Task: estimate the r2SCAN meta-GGA result for the (112̄0) rhombohedral Zn₄SSe₃ surface in R3m (t_film = 5.9 Å).
Answer: electron affinity 3.54 eV

Q: What does DFT (PBE) give for trigonal Pb₃S₂Se in P3̄m1 (remark: doubtful: it includes the strain energy of another functional's geometry)?
A: The formation energy is -0.54 eV/atom.

Task: estimate the DFT (PBEsol) result for Cr3Si-type Nb₃Al.
Answer: density of states within about 0.4 eV of the Fermi level 1.268 states/eV per atom

Q: What does MACE-MPA-0 (machine-learned potential) give for monoclinic HfTiMoN₃ in Pm?
A: The formation energy is -1.28 eV/atom.